When indium on the hafnium site near the interface of a-HfO2 on a-InGaZn4O7 (0.6 Å from interface 2 in a-HfO2, coordinated by 7 O) is calculated with DFT-r2SCAN (remark: one site in one model; a metastable level in HSE06; involves a charge at which the stack's own anions bond to each other; not converged with the cell's size; the same calculation in HSE06 missed its lab check), the defect level (+1/0) above E_V of a-InGaZn4O7 is 0.83 eV.